Task: estimate the r2SCAN+U result for Ni17O24 in P2/m.
Answer: formation enthalpy -0.97 eV per atom